DFT results

[rev-vdW-DF2] cyclo[C(CHC)CCHCHCH] adsorbed on Ir(111): net Bader charge on the adsorbate = -0.68 e, work function change on adsorption (one adsorbate per 1.03 nm²) = -0.98 eV, highest harmonic wavenumber of the adsorbate = 3077 cm-1